Simulation summary

crystal	space group	functional	remark	formation enthalpy [eV/atom]
orthorhombic MnFe6Al5	Cmmm	SevenNet-l3i5 (machine-learned potential)	-	-0.32
Bi2Sb4S4Te5	Cm	optPBE-vdW	doubtful: it includes the strain energy of another functional's geometry	-0.24